Calculated properties

We ran optB88-vdW//rev-vdW-DF2 on the reaction hfac* + CH3CH2OH* → Hhfac* + CH3CH2O* on Rh(111) (Hhfac: hexafluoroacetylacetone (enol), hfac: hexafluoroacetylacetonate) (remark: the same calculation in rev-vdW-DF2 missed its lab check; a lower minimum lies just before the saddle) and found that its activation barrier from the separately adsorbed reactants is 0.09 eV. When the reaction [C2H3O2]* + Ru(tmm)(CO)3 → [C2H3O2]Ru(tmm)(CO)2* + CO (Ru(tmm)(CO)3 = tricarbonyl(trimethylenemethane)ruthenium) at a full inhibitor layer of acetic acid (bound by AcOH → C2H3O2* + ½ H2; 7.6 per nm²) on bare Ru(0001) (1.57 nm² cell, gas at 10 Pa) is calculated with transition-state theory on optB88-vdW//r2SCAN+rVV10 (remark: not checked against measurements; with estimated vibrations), the Arrhenius activation energy of desorption of the gaseous product (250 °C) is 0.21 eV and the log10 of the rate constant of desorption of the gaseous product in s⁻¹ (250 °C) is 12.6. We ran harmonic transition-state theory on r2SCAN+rVV10//rev-vdW-DF2 on CH3C(ads) → CH2C(ads) + H(ads) on Al3Sc(111) with mixed Al/Sc termination (remark: the same calculation in rev-vdW-DF2 missed its lab check on barriers) and found that its log10 of the forward rate constant in s⁻¹ (200 °C) is 7.2, its log10 of the forward rate constant in s⁻¹ (300 °C) is 8.2, its log10 of the forward rate constant in s⁻¹ (400 °C) is 9.0 and its log10 of the backward rate constant in s⁻¹ (300 °C, per site at unit coverages) is 5.8. We ran PBE0-D3(BJ) on gaseous Pb(OMe)2 and found that its dipole moment is 2.77 D, its HOMO energy is -7.12 eV, its calculated HOMO-LUMO gap is 5.06 eV, its zero-point energy is 214.5 kJ/mol, its standard entropy at 298 K is 387 J/(mol K) and its harmonic wavenumber of the strongest infrared band is 1101 cm-1. When the fourth transition state in the aqueous cleavage of the Si-Si bond of SiF3-SiH3 (a cluster model of silicon) by OH⁻ (3 further explicit waters, etchant at 1 mol/L, associative path; at this point: 2 H transfers) is calculated with B3LYP-D4/C-PCM, the Si-Si distance (bond to the leaving group) is 4.199 Å and the magnitude of the imaginary frequency is 262 cm-1. We ran r2SCAN+rVV10 on r2SCAN geometries on the recoil ejection of Cl from the surface of surface obtained by adding 4.8 Cl atoms per nm² to bare Al(111) (kick along the outward normal to the Cl atom, which has 1 Cl-Al bond to the surface and is outermost, 0.83 nm² cell at 0 K) (remark: the same calculation in r2SCAN missed its lab check on differences between elements' cohesive energies) and found that its frozen-atom removal energy (to take neutral Cl far away with every atom frozen) is 5.11 eV. When the gas-phase reaction H2O + SiCl(OSiH3)3 → HCl + Si(OH)(OSiH3)3 (second reactant: a molecular model of a chloride; surface modeled: silica) is calculated with ωB97M-V//ωB97X-D3(BJ), the Eckart tunneling factor at the highest transition state (100 °C) is 1, the Eckart tunneling factor at the highest transition state (200 °C) is 1, the Eckart tunneling factor at the highest transition state (300 °C) is 1 and the Eckart tunneling factor at the highest transition state (400 °C) is 1. We ran r2SCAN on a Hg_{C} center in diamond (C) (net spin 2 μB at charge 0 and 1 μB at charge -1) (remark: the spin is unsure; such energies were too low in their lab check) and found that its vertical emission energy if radiative (electron capture at charge 0) is 1.90 eV, its vertical photoionization energy (electron release from charge -1) is 2.14 eV, its vertical emission energy if radiative (hole capture at charge -1) is 2.22 eV and its vertical photoionization energy (hole release from charge 0) is 2.46 eV. We ran r2SCAN+rVV10 on the reaction Mo(C6H6)2 → C12H11Mo* + H* (by C-H scission, on the surface's metal atoms) at a full inhibitor layer of bis(dimethylamino)dimethylsilane (bound by SiMe2(NMe2)2 → SiC4H12N* + C2H6N*; 1.1 per nm²), less one molecule per cell, on bare TiN(100) slab (1.78 nm² cell) (remark: its electronic state is in doubt) and found that its Bader charge of the reacting Ti atom at the transition state is 1.85 e, its Bader charge of the reacting C atom at the transition state is -0.30 e and its Bader charge of the reacting H atom at the transition state is -0.24 e. We ran r2SCAN+rVV10 on an M-phase (P21/c) Hf0.5Zr0.5O2 (-101) film with 8 layers of metal ions and vacuum on both sides (Hf and Zr in alternate planes, at -1.5% biaxial strain, bare) (remark: not checked against measurements) and found that its in-plane stress along the cell's 5.13 Å edge (of the equally strained bulk crystal, positive if tensile) is -5.16 GPa, its in-plane stress perpendicular to the cell's 5.13 Å edge (of the equally strained bulk crystal, positive if tensile) is -5.68 GPa, its in-plane shear stress magnitude along the cell's 5.13 Å edge (of the equally strained bulk crystal) is 0.03 GPa, its surface stress along the cell's 5.13 Å edge (positive if tensile) is 1.03 N/m, its surface stress perpendicular to the cell's 5.13 Å edge (positive if tensile) is 5.41 N/m and its magnitude of the shear surface stress along the cell's 5.13 Å edge is 0.00 N/m. We ran r2SCAN with HSE06 band edges on an As_{Al} center in normal spinel MgAl2O4 (remark: the host's gap may be too narrow) and found that its transition level above valence band (+2/0) is 3.58 eV, its transition level below conduction band (+2/0) is 3.60 eV, its transition level above valence band (0/-2) is 6.12 eV and its transition level below conduction band (0/-2) is 1.07 eV. When [Zn(CH3S)(H2O)4]+ in aqueous media (distorted trigonal bipyramidal, singlet, ligand bound by 1 thiol S; ligand, in any protonation state: methanethiolate) is calculated with ωB97M-V/SMD//B3LYP-D4 with no outer waters, the HOMO energy is -8.269 eV, the LUMO energy (may be a diffuse state) is 0.484 eV, the continuum solvation energy is -348.0 kJ/mol and the dipole moment (about the center of mass) is 10.94 D. We ran binary-encounter-Bethe (BEB) theory on Hartree-Fock orbitals with an ωB97M-V threshold on gaseous CoCp2 (name: bis(cyclopentadienyl)cobalt) (remark: not checked against measurements; its ionization threshold is unsure; Hartree-Fock's electronic state may differ from DFT's; a ground state's spin is unsure) and found that its total electron-impact ionization cross section at 8 eV is 0.354 Å², its total electron-impact ionization cross section at 10 eV is 1.12 Å², its total electron-impact ionization cross section at 12 eV is 2.45 Å², its total electron-impact ionization cross section at 15 eV is 4.42 Å², its total electron-impact ionization cross section at 20 eV is 8.84 Å² and its total electron-impact ionization cross section at 30 eV is 15.9 Å². When an Al atom (in C3H9AlN; bonded to N, and to 3 Ir of the surface) of reacted AlH3(NMe3) (split into C3H9AlN (on Ir) and 3 × H (on Ir)) on bare Ir(111) (coverage 0.98 per nm²) is calculated with RPBE ΔSCF on r2SCAN+rVV10 geometries (remark: not checked against measurements; other products may be lower), the core-level Al 2p3/2 binding-energy shift (relative to Al bonded to 3 H and N in gaseous AlH3(NMe3), after adding the adsorbate-free surface's work function) is 0.52 eV. We ran LAK on r2SCAN geometries on SiGe (space group F-43m) doped with 3.7×10²⁰ cm⁻³ N occupying 1.56% of the Si sublattice (ordered alloy, periodic array of neutral dopants, at the undoped r2SCAN lattice, no spin-orbit coupling) (remark: not checked against measurements; one dopant per cell can't show mixed charge states) and found that its number of free carriers per dopant in the host's bands is 0.00. We ran r2SCAN-D4//rev-vdW-DF2 on the sublimation Ga2(C2H4S2)2(Me)2(s) → Ga2(C2H4S2)2(Me)2(g) (C2H4S2 has SMILES [S-]CC[S-]) (molecular crystal, space group P-1, 1 formula unit per primitive cell) (remark: the same calculation in rev-vdW-DF2 missed its lab check on differences between like compounds; a free molecule has an imaginary mode) and found that its static sublimation energy (no vibrations) is 132.5 kJ/mol, its sublimation enthalpy at 298 K is 125.7 kJ/mol and its D4 dispersion part of the static sublimation energy is 73.9 kJ/mol. We ran a collision-limit estimate on ωB97M(2)//PBE0-D3(BJ) on the gas-phase reaction AlCl2(NHtBu) → AlCl2 + NHtBu (remark: not checked against measurements) and found that its log10 of an upper bound on the high-pressure rate constant in s⁻¹ (200 °C) is -26.7, its log10 of an upper bound on the high-pressure rate constant in s⁻¹ (300 °C) is -18.5 and its log10 of an upper bound on the high-pressure rate constant in s⁻¹ (400 °C) is -12.8. When an O vacancy holding one H in amorphous InGaZnO4 (cooled at 3 K/ps) (charge -1, with H bonded to Zn at 1.61 Å, In at 2.02 Å, and 2.59 Å from the nearest O) is calculated with r2SCAN (remark: a learned potential made the glass; this method's wavenumbers just missed their lab check), the highest harmonic wavenumber of H is 1609 cm-1 and the Bader charge of H is -0.44 e. When C54 TiSi2 [Fddd] (with a the shortest axis and c the longest) is calculated with RPBE + Boltzmann transport (remark: the same calculation in r2SCAN missed its lab check), the phonon-limited resistivity at 295 K (along a) is 11.2 μΩ cm, the phonon-limited resistivity at 295 K (along b) is 12.5 μΩ cm, the phonon-limited resistivity at 295 K (along c) is 12.8 μΩ cm and the phonon-limited resistivity at 295 K (averaged over directions) is 12.2 μΩ cm. When BuNH2 adsorbed on hydroxylated anatase TiO2(001), with 4.7 terminal OH per nm² (coverage 0.78 per nm², reacted: C4H12N (with H from the surface, unbound)) is calculated with HSE06-D3//r2SCAN+rVV10 (remark: not checked against measurements; the real surface's reconstruction is left out; other products may be lower), the reactive adsorption energy from the gas (negative if exothermic) is -1.44 eV. We ran HSE06 on r2SCAN geometries on an O atom (neighbours Zn at 1.94 Å (which has 5 O), In at 2.04 Å (6 O), In at 2.05 Å (5 O); 3.16 Å from the defect) at an O vacancy (charge 0; the missing O was bonded to 3 In and 1 Zn; nearest metals In at 1.9 Å, In at 2.0 Å, In at 2.4 Å, Zn at 2.7 Å and Ga at 3.6 Å) in amorphous mixed oxide of indium, gallium and zinc in the atomic proportions 4:1:1 (remark: such values missed their lab check; a learned potential made the glass; it may ionize in a larger cell) and found that its quadrupole coupling C_Q of ¹⁷O is 4.99 MHz and its field-gradient asymmetry η is 0.02. When an isolated neutral Ar–K atom pair (lowest electronic state found, head-on collision, by centre-of-mass energy) is calculated with scalar-relativistic Hartree-Fock (remark: not checked against measurements), the distance of closest approach (at 1000 eV) is 0.4632 Å and the distance of closest approach (at 3000 eV) is 0.2992 Å. We ran LAK on r2SCAN geometries on an In atom (neighbours O at 2.07, 2.13, 2.17, 2.17, 2.46 and 2.61 Å; nearest metal In at 3.27 Å; 4.53 Å from the defect) at interstitial H (charge 0; as H on metal; nearest metals Zn at 1.7 Å, Zn at 1.8 Å, Zn at 3.0 Å, In at 3.6 Å and In at 3.7 Å) in amorphous mixed oxide of indium, gallium and zinc in the atomic proportions 3:1:2 (remark: a learned potential made the glass; the structure isn't a minimum in HSE06; the isotropic part lacks core polarization; this form is never the stable one in HSE06) and found that its isotropic ¹¹⁵In hyperfine coupling is -48.0 MHz, its principal ¹¹⁵In hyperfine value (smallest in size) is -46.8 MHz, its principal ¹¹⁵In hyperfine value (middle in size) is -48.0 MHz and its principal ¹¹⁵In hyperfine value (largest in size) is -49.2 MHz. We ran rev-vdW-DF2 on the SiCl2I* → SiCl2* + I* step on the Ni-terminated δ-Ni2Si(100) slab (axes b < a < c) (remark: this method missed its lab check; a bond is so stretched that an adsorbate may be little more than its pieces) and found that its activation barrier from the adsorbed reactant is 0.29 eV. We ran r2SCAN-D4/SMD//B3LYP-D4 on the aqueous cleavage of the Si-O bond of Si(OH)F2-OSiH3 (a cluster model of SiO2) by HF2⁻ (no further explicit waters, etchant at 1 mol/L, associative path) (remark: this method missed its lab check; the change with temperature is unreliable; with so few waters the separated reactants lie too high, so the etchant seems too reactive) and found that its log10 of the Eyring rate per bond in s⁻¹ (80 °C, 1 mol/L of etchant) is 6.8. We ran r2SCAN+SOC on Ni2SbTe2 [P63/mmc] (r2SCAN structure) (remark: without dispersion, so weakly bound layers or chains may lie too far apart) and found that its mean Fermi velocity is 4.74 ×10⁵ m/s. When a Cr_{Ga} center in beta-Ga2O3 (charge +2, spin 1/2, on the Ga site with 4 O at a mean 1.84 Å, about Cs symmetry, nucleus: O with 1 Cr at 1.71 Å and 2 Ga at 1.92 to 2.13 Å, 1.71 Å from the atom with the most spin, mean of 2 alike) is calculated with r2SCAN on HSE06 geometries (remark: the sign means little, as η is near 1), the quadrupole coupling eQVzz/h of ¹⁷O is 2.98 MHz. We ran ωB97M-V/C-PCM//B3LYP-D4 on the Si-H cleavage reaction between the H2F3⁻ anion and the native oxide layer on Si in aqueous media (cluster model: Si(OSiH3)3-H) (3 further explicit waters, etchant at 1 mol/L, associative path) (remark: this method missed its lab check; the change with temperature is unreliable; B3LYP-D4 and ωB97M-V disagree, so the saddle may be misplaced) and found that its log10 of the Eyring rate per bond in s⁻¹ (80 °C, 1 mol/L of etchant) is -2.1. We ran ωB97M-V/SMD//B3LYP-D4 on the third transition state in the aqueous cleavage of the Si-O bond of Si(OH)2F-OSiH3 (a cluster model of SiO2) by HF with HCl (3 further explicit waters, etchant at 1 mol/L, its parts already together, associative path; at this point: Si-O breaks) and found that its Si-O Wiberg bond order (bond to the leaving group) is 0.23, its intrinsic atomic orbital charge on the central Si is 2.01 e and its intrinsic atomic orbital charge on the leaving O is -0.86 e. We ran PBE0-D3(BJ)//ωB97X-D3(BJ) on the protonolysis reaction IrCl(CO)3(g) + CH3OH(g) → Ir(CH3O)(CO)3(g) + HCl(g) (remark: the same calculation in ωB97M-V missed its lab check on transition metals' reaction enthalpies) and found that its reaction enthalpy at 298 K is 92.8 kJ/mol. When the reaction OH* + BuSH → SBu* + H2O (BuSH = butanethiol) on α-cristobalite SiO2(101) with 4.9 single silanols per nm² (1.63 nm² cell) is calculated with rev-vdW-DF2//r2SCAN+rVV10 (remark: r2SCAN+rVV10 missed its lab check on barriers), the activation barrier (from the adsorbed state) is 1.48 eV and the transition-state energy (relative to the separated reactants) is 0.83 eV. We ran HSE06 on the Si_{Ga}-V_{Ga} associate in zinc-blende GaAs (in the lowest form on its migration path) (remark: the same calculation in r2SCAN missed its lab check) and found that its relaxation volume (charge -2, Fermi level at the valence band top) is -19.3 Å³ and its relaxation volume (charge -2, Fermi level at the conduction band bottom) is -56.8 Å³.